Computed values

DFT (PBEsol) predicts that NaGaSe$_{2}$ in I$\bar{4}$2d has a hole mass (harmonic mean over directions) of 0.454 m_e, an elastic constant C11 of 63.82 GPa, an elastic constant C12 of 26.03 GPa, an elastic constant C13 of 26.21 GPa, an elastic constant C33 of 24.15 GPa and an elastic constant C44 of 16.06 GPa. TASK predicts that Mg6Hg4SeSTe8 in Pm has a hole mass (harmonic mean over directions) of 0.290 m_e. DFT (r2SCAN) predicts that Cu$_{4}$Hg$_{2}$Si$_{2}$Te$_{5}$S$_{3}$ in P1 (remark: doubtful) has a hole mass (harmonic mean over directions) of 0.298 m_e. DFT (r2SCAN) gives SrMnF$_{6}$ in R$\bar{3}$m a hole mass (harmonic mean over directions) of 4.260 m_e, a largest spin moment on one atom of 2.565 μB and an orbital moment of the most magnetic element of -0.017 μB. DFT (r2SCAN) predicts that Li$_{4}$HfTi$_{3}$Rh$_{4}$Pb$_{4}$ in P$\bar{4}$3m (remark: doubtful) has a hole mass (harmonic mean over directions) of 0.753 m_e. GAM gives CsMgTlF4 in I4mm a hole mass (harmonic mean over directions) of 1.409 m_e. WC gives BaCuSbTe$_{3}$ in P2$_{1}$/m a hole mass (harmonic mean over directions) of 0.858 m_e. DFT (PBEsol) gives a sheet of Hf2S2TeSe (remark: doubtful: the gap is so narrow that the bands may be inverted) a hole mass (harmonic mean over directions) of 0.238 m_e. HLE17 predicts that K$_{2}$Ir$_{2}$Te$_{3}$Se in Cm (remark: doubtful) has a hole mass (harmonic mean over directions) of 1.376 m_e. WC predicts that MgHgS2 in Pmn21 (remark: doubtful) has a hole mass (harmonic mean over directions) of 0.587 m_e. HISS predicts that Ge$_{4}$Sn$_{2}$SeTe$_{5}$ in Cm (remark: doubtful: the cells may differ in a second way, such as a distortion that only some of them made, so their differences needn't come from the stated change) has a hole mass (harmonic mean over directions) of 0.269 m_e. DFT (r2SCAN) gives Zn$_{4}$In$_{2}$AsPN$_{8}$ in Pm (remark: doubtful) a hole mass (harmonic mean over directions) of 1.012 m_e. DFT (PBEsol) predicts that Pb$_{4}$AsI$_{5}$ in C2/m has a hole mass (harmonic mean over directions) of 0.197 m_e, a shear modulus (Hill average) of 9.86 GPa, a Young's modulus (Hill average) of 24.81 GPa, a Poisson's ratio (Hill average) of 0.258 and a longitudinal speed of sound in a polycrystal of 2.123 km/s. DFT (r2SCAN) gives CaMnF$_{6}$ in C2/m (remark: doubtful) a hole mass (harmonic mean over directions) of 5.775 m_e. r2SCAN+D3(BJ) gives US2Cl2 in R-3m (remark: doubtful) a hole mass (harmonic mean over directions) of 3.688 m_e. HSE12s gives CdHgZn$_{2}$Se$_{4}$ in Pm (remark: doubtful) a hole mass (harmonic mean over directions) of 0.298 m_e.